Simulation summary

compound  case  theory  remark  ferroelectric modulation of the electron barrier height (polarisation away from minus towards the electrode) [eV]
Mo/o-Hf<sub>0.5</sub>Zr<sub>0.5</sub>O<sub>2</sub>/Mo stack in short circuit ((001)-oriented Pca2_1 film, (110)-oriented metal)  8 cation planes thick, ordered alloy, bcc Mo strained to fit the film, abrupt single-domain model, polarization counted from cubic fluorite, with Nb in place of all the outermost cations and 1/2 O added for each outermost cation at its top interface, at the top electrode  LDA on r2SCAN+rVV10 geometries  the same calculation in r2SCAN+rVV10 missed its lab check; includes any change in the interface's bonding  0.32